Calculations on the reaction F* + H* → HF(g) (recombinative desorption) at neighbouring atoms of two dimers in one row (Ge-F and Ge-H) on otherwise hydrogen-covered germanium (001)-(2×1) surface (2.56 nm² cell) with transition-state theory on r²SCAN+rVV10 (remark: this method missed its lab check on barriers; the products lie above the transition state) yield a log10 of k in 1/s for the activated step at a temperature of 300 °C of -2.9, a log10 of k in 1/s for the activated step at a temperature of 400 °C of -0.5 and a log10 of k in 1/s for the activated step at a temperature of 500 °C of 1.2.
With LAK on r²SCAN geometries, we obtain for an O atom (of a hydroxyl; neighbours Zn at 2.04 Å (which has 4 O), In at 2.16 Å (6 O), Zn at 2.20 Å (5 O); H at 0.974 Å; 0.97 Å from the defect) at interstitial H (charge +1; as a hydroxyl; nearest metals Zn at 2.4 Å, Zn at 2.5 Å, Zn at 2.5 Å, In at 2.6 Å and Zn at 2.6 Å) in non-crystalline In-Zn oxide of metal composition In:Zn = 1:2 (remark: such values missed their lab check; a learned potential made the glass) a C_Q(¹⁷O) of -5.96 MHz and an electric-field-gradient (EFG) asymmetry η of 0.27.
With RPBE//r²SCAN+rVV10, we obtain for the reaction O-AlEt2* + H2O → O-AlEt(OH)* + C2H6 (co-reactant's ligand exchange; following O-H* + AlEt3 → O-AlEt2* + C2H6; the grafted Al is bonded to one O and one OH of the surface) on hydroxylated HfO2(-111) of the monoclinic phase, with 2.3 terminal and 2.3 bridging OH groups per nm² (1.31 nm² cell) (remark: r2SCAN+rVV10 missed its lab check on barriers; a higher saddle may lie on the way; the barrier may be largely the molecule's release from another site) an E(TS) − E(adsorbed reactants) of 0.72 eV, an E_TS relative to the separated reactants of -0.04 eV and a ΔE‡_rev (adsorbed products → TS) of 2.16 eV.
Calculations on an ordered monolayer of the silanetriol C10H7F17O3Si (O-H* + R-Si(OH)3 → O-Si(OH)2R* + H2O, R = 1H,1H,2H,2H-perfluorodecyl) on Si(111), with one OH on each top Si atom (2.23 molecules per nm², 2 per cell) with rev-vdW-DF2 (remark: not checked against measurements; the silanes aren't cross-linked) yield a SAM formation energy per molecule vs the unfunctionalized surface and gas-phase precursor (negative if exothermic) of -1.68 eV and an area-normalised energy of reaction between the uncoated substrate and the vapour (negative when exothermic) of -3.8 eV/nm².
With r²SCAN+rVV10//rev-vdW-DF2, we obtain for the reaction C2H6* → 2 CH3* on Al/Cu-terminated θ-CuAl2(101) (remark: not checked against measurements) a ΔE of reaction with adsorbates at infinite separation of -0.26 eV.
With transition-state theory on HSE06-D3(BJ)//r²SCAN+rVV10, we obtain for the reaction H* + H* → H2(g) (recombinative desorption) at two top atoms that face each other across a trough (In-H and P-H) on otherwise uncovered (110) surface of InP (1.47 nm² cell) (remark: r2SCAN+rVV10 missed its lab check on barriers) a log10 of k in 1/s for the activated step at a temperature of 400 °C of 7.3, a log10 of k in 1/s for the activated step at a temperature of 550 °C of 8.3 and a log10 of k in 1/s for the activated step at a temperature of 700 °C of 9.0.
Calculations on an isolated [2-1-10] wire in vacuum, 0.97 nm in diameter, of Re (P63/mmc, no. 194) (14 atoms per repeat, 300 K, current along the wire, by projection on atomic spheres) with r2SCAN yield a fraction of the ballistic conductance carried by undercoordinated atoms of 83.0 %.
Calculations on nickel interstitial in amorphous SrTiO3 (mean over cells' lowest sites) with HSE06 on r²SCAN geometries (remark: not checked against measurements; a learned potential made the glass) yield a charge-state transition level (3+/2+) referenced to the VBM of 0.83 eV, a charge-state transition level (2+/+) referenced to the VBM of 3.08 eV and a charge-state transition level (+/0) referenced to the VBM of 4.06 eV.